{"compound": "slab model of the monoclinic HfO2 (-101) surface (P21/c, free-standing, 5 cation layers)", "system": "without adsorbed species", "method": "r²SCAN+rVV10", "remark": "not checked against measurements", "mean cation Bader charge in cation layer 1 (counted from the surface, mean of both faces) [e]": 2.59, "mean cation Bader charge in cation layer 2 (counted from the surface, mean of both faces) [e]": 2.65, "mean cation Bader charge in cation layer 3 (counted from the surface, mean of both faces) [e]": 2.65}
{"compound": "aqueous equilibrium [Zr(OH)(H2O)6]³⁺ + H2O ⇌ [Zr(OH)2(H2O)6]²⁺ + H⁺", "method": "r²SCAN-D4/SMD//B3LYP-D4 with 12 explicit outer waters", "remark": "the same calculation in ωB97M-V/SMD missed its lab check; the method's mean absolute error on like measurements is 2.6 log units; a structure keeps a stray imaginary mode", "pKa at 25 °C": 0.4}
{"compound": "reaction MoCp(CO)2(NO)(g) + 5/2 CH3OH(g) → Mo(s) + CpH(g) + 9/2 HCHO(g) + NO(g)", "method": "ωB97M-V with measured sublimation enthalpies", "remark": "this method missed its lab check", "reaction enthalpy at 298 K [eV]": 3.98}
{"compound": "WSi2", "space_group": "I4/mmm", "system": "C11b, (110)[1-11] shear at constant hydrostatic stress σ_h = 2 GPa (tensile), other σ_ij relaxed, stress and strain referenced to the state under σ_h alone", "method": "DFT-r2SCAN", "lowest phonon frequency (over a small supercell's wavevectors without the translations, negative if imaginary, at 21% shear strain) [THz]": 0.29}
{"compound": "CH3CH2CH3(ads) → CH3CH2CH2(ads) + H(ads) on Si-terminated NiSi2(111)", "method": "harmonic transition-state theory on r²SCAN+rVV10//rev-vdW-DF2", "remark": "the same calculation in rev-vdW-DF2 missed its lab check on barriers", "log10 of the forward rate constant in s⁻¹ (200 °C)": -2.8, "log10 of the forward rate constant in s⁻¹ (300 °C)": -0.2, "log10 of the forward rate constant in s⁻¹ (400 °C)": 1.6, "log10 of the backward rate constant in s⁻¹ (300 °C, per site at unit coverages)": -5.1, "log10 of the reaction probability per collision from the gas (300 °C)": -13.1}
{"compound": "reaction Cu(CH3)* → Cu* + CH3* on Al-terminated θ-CuAl2(001)", "method": "rev-vdW-DF2", "remark": "this method missed its lab check; the saddle has no imaginary mode on a rigid slab", "activation barrier from the adsorbed reactant [eV]": 0.31}
{"compound": "ZnGaInO4", "space_group": "P2/m", "system": "S_O center, Ga and Zn ordered in rows, charge 0, on the O site with 1 Ga at 1.94 Å and 3 In at 2.21 to 2.23 Å, atom: O with 2 Ga at 1.92 to 1.93 Å and 2 Zn at 2.03 Å, 4.2 Å from the defect", "method": "PBEsol ΔSCF on r²SCAN geometries", "remark": "such values missed their lab check", "core-level O 1s binding-energy shift (relative to the same site in the perfect crystal) [eV]": 0.26, "core-level O 1s binding-energy shift (relative to the mean over O's sites in the perfect crystal) [eV]": 0.35}
{"compound": "CH2CH2OH···Si(OH)(OSiH3)3 product complex formed from CH3CH2OH and Si(O)(OSiH3)3 in the gas phase", "system": "doublet; second reactant: a molecular model of a non-bridging oxygen, which is an Si-O radical; surface modeled: silica", "method": "ωB97M-V//ωB97X-D3(BJ)", "remark": "not checked against measurements", "enthalpy at 298 K relative to the separated reactants [kJ/mol]": -117.8}